AgCd2GaS4 in Pmn21 by r2SCAN -> elastic constant C44 15.6 GPa, elastic constant C55 16.5 GPa, elastic constant C66 17.7 GPa
CuS4ScZr in Imma by r2SCAN -> elastic constant C44 45.0 GPa, elastic constant C55 45.0 GPa, elastic constant C66 29.3 GPa
LuRbS3Zn in Cmcm by r²SCAN+rVV10 -> elastic constant C11 94.5 GPa, elastic constant C12 18.8 GPa, elastic constant C13 15.3 GPa, elastic constant C22 46.2 GPa, elastic constant C23 12.0 GPa, elastic constant C33 108 GPa
BLaPtRh2 in P4/mmm by r2SCAN -> elastic constant C11 264 GPa, elastic constant C12 145 GPa, elastic constant C13 117 GPa, elastic constant C33 318 GPa, elastic constant C44 28.5 GPa, elastic constant C66 68.7 GPa
V(SeO3)2 in P21/c by r²SCAN+U -> elastic constant C11 123 GPa, elastic constant C12 23.5 GPa, elastic constant C13 16.0 GPa, elastic constant C22 29.1 GPa, elastic constant C23 24.5 GPa, elastic constant C33 46.7 GPa
Ca2CrNbO6 in P21/c by r²SCAN+U -> elastic constant C44 109 GPa, elastic constant C55 95.3 GPa, elastic constant C66 115 GPa, elastic constant C15 -0.2 GPa, elastic constant C25 -3.4 GPa, elastic constant C35 7.8 GPa
O6SeSr3 in P21/c by r2SCAN -> elastic constant C11 184 GPa, elastic constant C12 114 GPa, elastic constant C13 71.3 GPa, elastic constant C22 168 GPa, elastic constant C23 61.8 GPa, elastic constant C33 227 GPa
SSiY2 in I41/amd by r2SCAN -> elastic constant C11 191 GPa, elastic constant C12 25.4 GPa, elastic constant C13 23.9 GPa, elastic constant C33 179 GPa, elastic constant C44 39.7 GPa, elastic constant C66 45.8 GPa